HSE06 (partly with r2SCAN force constants) + T-matrix and Boltzmann transport run on beta-silicon carbide, Ga incorporated on the C sublattice, charge state -1, free-carrier scattering neglected, defect concentration 1 × 10²⁰ cm⁻³, T = 300 K, RTA (remark: the same calculation in r2SCAN missed its lab check on dopants that give free carriers; the defect's scattering is probably a little low; may not be converged in the phonon mesh) finished: ν at 50% cumulative κL = 2.0 THz, cutoff phonon mean free path for 50% accumulation of κ_lat = 2700 nm